First-principles data

self-trapped holes (a peroxide at charge +2) in amorphous In-Ga-Zn oxide (In:Ga:Zn = 3:1:1), on atoms within a few Å of an O site at the top of the valence band, originally bonded to Ga at 1.83 Å, Zn at 2.03 Å, In at 2.10 Å by r²SCAN (remark: a learned potential made the glass; not checked against measurements, and a related check on crystals missed; one site in one model; the holes would rather be in the valence band) => (0/2+) CTL below the CBM 1.34 eV, (0/2+) CTL above the VBM -0.15 eV
Cl on O's site in amorphous In-Zn oxide (In:Zn = 5:1), mean over sites by HSE06 (relaxed in HSE06) (remark: a learned potential made the glass; not checked against measurements; some sites trap no further electrons; some of its traps are shallow in r2SCAN, and may ionise in a larger cell) => (1−/1+) CTL below the CBM -1.46 eV
O interstitial in amorphous In-Ga-Zn-O (In:Ga:Zn = 4:2:3), at a site where it rests at charge 0 as a peroxide ion, with O bonded to In at 2.12 Å, In at 2.20 Å, In at 2.55 Å, and O bonded to Zn at 1.94 Å, In at 2.18 Å, Ga at 2.23 Å by HSE06 (relaxed in HSE06) (remark: a learned potential made the glass; not checked against measurements, and a related check on crystals missed; the RPA puts such levels lower in energy; one site in one model; includes a lasting rearrangement of the glass) => (2−/0) CTL below the CBM 0.85 eV
O interstitial in amorphous In-Ga-Zn-O (In:Ga:Zn = 1:4:1), at a site where it rests at charge 0 as a peroxide ion, with O bonded to Ga at 1.85 Å, and O bonded to Ga at 1.87 Å, Ga at 2.26 Å by HSE06 (relaxed in HSE06) (remark: a learned potential made the glass; not checked against measurements, and a related check on crystals missed; the RPA puts such levels lower in energy; one site in one model; includes a lasting rearrangement of the glass) => (2−/0) CTL below the CBM 1.44 eV
nitrogen incorporated in place of oxygen in an amorphous oxide of In, Ga and Zn in the atomic ratio 2:3:1, at an O site originally bonded to Ga at 1.87 Å, In at 2.12 Å, In at 2.14 Å by HISS (remark: a learned potential made the glass; not checked against measurements, and a related check on crystals missed; one site in one model) => (1−/1+) CTL below the CBM 1.13 eV, (1−/1+) CTL above the VBM 2.51 eV
self-trapped-hole peroxide state (q = +2) in a-In-Ga-Zn-O with In:Ga:Zn = 1:1:2, on atoms within a few Å of an O site at the top of the valence band, originally bonded to Ga at 1.84 Å, Zn at 1.91 Å, Zn at 1.97 Å by HSE (remark: a learned potential made the glass; not checked against measurements, and a related check on crystals missed; one site in one model) => (0/2+) CTL below the CBM 1.74 eV, (0/2+) CTL above the VBM 0.66 eV
low-density amorphous InGaZnO4 (4.75 g/cm³) with one O atom replaced by N, at an O site originally bonded to Ga at 1.82 Å, In at 2.06 Å, In at 2.11 Å by r²SCAN (remark: a learned potential made the glass; not checked against measurements, and a related check on crystals missed; a single hole may be bound too weakly; one site in one model) => (0/1+) CTL below the CBM 0.77 eV, (1−/0) CTL below the CBM 0.20 eV, (0/1+) CTL above the VBM 0.83 eV, (1−/0) CTL above the VBM 1.40 eV
single O2 molecule in an interstitial position in amorphous 1:3 In-Zn oxide, at a site beside a void where it rests at charge 0 as a triplet O2 molecule, with O bonded to no metal, and O bonded to Zn at 2.47 Å by HISS (remark: a learned potential made the glass; not checked against measurements, and a related check on crystals missed; one site in one model; includes a lasting rearrangement of the glass) => (2−/0) CTL below the CBM 0.84 eV, (2−/1−) CTL below the CBM 0.68 eV